Calculations on the (331) vacancy-ordered double perovskite Cs2PtCl6 surface (2 Cl termination above CsCl) with r2SCAN+rVV10 yield a filled surface-state level above E_v of 0.29 eV and an isotropic surface stress f (tensile positive) of 0.1 N/m.